Calculated properties

- θ-Al2O3 [C2/m], Ga on Al's site next to a vacancy of Al, charge -2, spin 1/2, on the Al site with 4 O at a mean 1.77 Å and the Al site with 4 O at a mean 1.77 Å, about C1 symmetry: PBEsol on HSE06 geometries total net spin on aluminum atoms -0.01 electrons, total net spin on gallium atoms 0.00 electrons, total net spin on oxygen atoms 1.01 electrons
- diamond (carbon), substitutional S impurity, charge +1, spin 1/2, about C3v symmetry, nucleus: C with 4 C at 1.53 to 1.54 Å, 3.82 Å from the atom with the most spin, mean of 3 alike: hybrid DFT (HSE06) isotropic ¹³C hyperfine coupling constant 16.0 MHz, ¹³C anisotropic hyperfine parameter b (A∥ = a + 2b) 1.27 MHz, net spin within the atom's Voronoi cell 0.011 electrons, PAW-sphere s spin population of the atom 0.002 electrons, p-projected spin magnetization within the atom's PAW sphere 0.006 electrons